Simulation summary

DFT (r2SCAN) run on NbC (Fm-3m, cubic), interstitial Cl atom, another low site, Cl takes a site of C and pushes that atom out, Cl next to 6 Nb and 7 C, host C displaced off the lattice sites, 0.12 Å from the nearest ideal C site finished: nearest Cl–Nb separation = 2.46 Å, nearest Cl–C separation = 2.50 Å